DFT results

| formula | system | method | remark | result |
|---|---|---|---|---|
| amorphous SiO2 with 4.1 OH per nm² | bis(ethylcyclopentadienyl)ruthenium adsorbed on a full inhibitor layer of tris(dimethylamino)(methyl)silane (bound by SiMe(NMe2)3 + H* → SiC5H15N2* + C2H7N; 1.4 per nm²), 1.45 nm² cell | transition-state theory on ωB97M-V//r²SCAN+rVV10 | not checked against measurements; one patch of a glass that a learned potential made; the slab has a lower form; with estimated vibrations | Arrhenius activation energy of molecular desorption (250 °C) 0.90 eV; log10 of the rate constant of molecular desorption in s⁻¹ (150 °C) 7.5; log10 of the rate constant of molecular desorption in s⁻¹ (250 °C) 9.5; log10 of the rate constant of molecular desorption in s⁻¹ (350 °C) 10.9 |
| β-Si3N4(0001) with 6.0 OH/nm² and 6.0 NH/nm² | tetraisopropoxohafnium adsorbed, simulation cell cross-section 1.50 nm² | transition-state theory on ωB97M-V//r²SCAN+rVV10 | not checked against measurements; the slab has a lower form | Arrhenius activation energy of molecular desorption (250 °C) 1.73 eV; log10 of the rate constant of molecular desorption in s⁻¹ (150 °C) 1.0; log10 of the rate constant of molecular desorption in s⁻¹ (250 °C) 5.0; log10 of the rate constant of molecular desorption in s⁻¹ (350 °C) 7.6; log10 of the rate constant of molecular desorption in s⁻¹ (450 °C) 9.6 |
| bare tungsten(110) | bis(cyclopentadienyl)dimethylhafnium adsorbed on a full inhibitor layer of bis(dimethylamino)dimethylsilane (bound by SiMe2(NMe2)2 → SiC4H12N* + C2H6N*; 1.3 per nm²), less one molecule per cell,, simulation cell cross-section 1.48 nm² | transition-state theory on rev-vdW-DF2//r²SCAN+rVV10 | not checked against measurements; with estimated vibrations | Arrhenius activation energy of molecular desorption (250 °C) 1.73 eV; log10 of the rate constant of molecular desorption in s⁻¹ (150 °C) -0.4; log10 of the rate constant of molecular desorption in s⁻¹ (250 °C) 3.6; log10 of the rate constant of molecular desorption in s⁻¹ (350 °C) 6.3 |
| bare ruthenium(0001) | (cyclopentadienyl)tris(dimethylamido)hafnium adsorbed on a full inhibitor layer of pyridine (bound by pyridine → pyridine*; 2.5 per nm²), less one molecule per cell,, simulation cell cross-section 1.57 nm² | transition-state theory on r²SCAN+rVV10 | not checked against measurements; with estimated vibrations | Arrhenius activation energy of molecular desorption (250 °C) 2.09 eV; log10 of the prefactor of molecular desorption in s⁻¹ (250 °C) 23.9; log10 of the rate constant of molecular desorption in s⁻¹ (150 °C) -1.0; log10 of the rate constant of molecular desorption in s⁻¹ (250 °C) 3.8; log10 of the rate constant of molecular desorption in s⁻¹ (350 °C) 7.0 |